## CsRb₂AuO [P4/mmm], 197Au Mössbauer parameters
r2SCAN+rVV10 results
Au quadrupole splitting: -0.06 mm/s
principal EFG component Vzz at the Au site: -0.60 ×10²¹ V/m²
quadrupole asymmetry parameter for gold: 0.00

## BaCa2Au2 [I4/mmm], 197Au Mössbauer spectrum
r²SCAN results
Au quadrupole splitting: -2.11 mm/s
principal EFG component Vzz at the Au site: -19.9 ×10²¹ V/m²
quadrupole asymmetry parameter for gold: 0.00

## TiTaRhIr [I4̄m2], 193Ir Mössbauer parameters
r²SCAN results
Ir quadrupole splitting: -0.31 mm/s
principal EFG component Vzz at the Ir site: -1.98 ×10²¹ V/m²
quadrupole asymmetry parameter for iridium: 0.00

## Zr₂AuN [Cmcm], 197Au Mössbauer parameters
r²SCAN results
Au quadrupole splitting: 2.82 mm/s
principal EFG component Vzz at the Au site: 26.5 ×10²¹ V/m²
quadrupole asymmetry parameter for gold: 0.03

## ScNiIr [Imma], 193Ir Mössbauer spectrum
r²SCAN results
Ir quadrupole splitting: -4.12 mm/s
principal EFG component Vzz at the Ir site: -26.4 ×10²¹ V/m²
quadrupole asymmetry parameter for iridium: 0.26

## PdAuF₄ [C2/c], 197Au Mössbauer parameters
r²SCAN results
Au quadrupole splitting: 1.79 mm/s
principal EFG component Vzz at the Au site: 16.6 ×10²¹ V/m²
quadrupole asymmetry parameter for gold: 0.35

## Eu2RhIrSn4 [Amm2], 193Ir Mössbauer spectrum
r²SCAN results
Ir quadrupole splitting: -1.80 mm/s
principal EFG component Vzz at the Ir site: -11.1 ×10²¹ V/m²
quadrupole asymmetry parameter for iridium: 0.58

## Ir₂SnSi [Pmmn], 193Ir Mössbauer parameters
r²SCAN results
Ir quadrupole splitting: -3.43 mm/s
principal EFG component Vzz at the Ir site: -21.3 ×10²¹ V/m²
quadrupole asymmetry parameter for iridium: 0.51

## Gd₂BiAuO₆ [P1̄], 197Au Mössbauer parameters
r²SCAN results
Au quadrupole splitting: 1.43 mm/s
principal EFG component Vzz at the Au site: 12.6 ×10²¹ V/m²
quadrupole asymmetry parameter for gold: 0.65

## Sr₂NiIrZn₆ [R3̄m], 193Ir Mössbauer parameters
r²SCAN results
Ir quadrupole splitting: 0.54 mm/s
principal EFG component Vzz at the Ir site: 3.49 ×10²¹ V/m²
quadrupole asymmetry parameter for iridium: 0.03

## Eu₂MgIrO₆ [P2₁/c], 193Ir Mössbauer parameters
r²SCAN results
Ir quadrupole splitting: 1.37 mm/s
principal EFG component Vzz at the Ir site: 8.01 ×10²¹ V/m²
quadrupole asymmetry parameter for iridium: 0.84

## La3IrIn [P21/m], 193Ir Mössbauer spectrum
r²SCAN results
Ir quadrupole splitting: -6.30 mm/s
principal EFG component Vzz at the Ir site: -40.7 ×10²¹ V/m²
quadrupole asymmetry parameter for iridium: 0.14